With PET-OMat-S (machine-learned potential), we obtain for Mo2TiVO8 (space group Cmmm) (remark: not the ground state; doubtful: it relaxed to a cell whose proportions differ from the given one's by over 8%) a lowest optical-branch frequency at the BZ center (negative for an imaginary mode) of 84.83 cm⁻¹. Calculations on hexagonal Co₂Ir₃Mo (space group P6̄m2, no. 187) with PBEsol+SOC yield a total magnetic moment per atom of 0.61 μB per atom. With DFT-LDA, we obtain for tetragonal Al₅RhTa (space group P4/mmm, no. 123) a ΔEf of -0.44 eV per atom. With DFT-LDA, we obtain for orthorhombic SnCd₂PbSe₄ (space group Pmmm, no. 47) a density of states N(E) averaged over approximately EF ± 0.4 eV of 0.180 states/eV per atom. Calculations on Ba3Sr3SnPb2Ge3 (space group C2) with SevenNet-0 (machine-learned potential) yield an atomic volume of 36.3 Å³ per atom. With DFT (r2SCAN), we obtain for tetragonal Sn₂Ni₂Np (space group I4/mmm, no. 139) an atomic volume of 20.1 Å³ per atom. With MS-PBEl, we obtain for tetragonal Co₂KS₂ (space group I4/mmm, no. 139) (remark: doubtful: it includes the strain energy of another functional's geometry) a ΔEf of -0.59 eV per atom. Calculations on C22H15F2O6P (space group P1) with rVV10 yield a ΔEf of -0.43 eV per atom.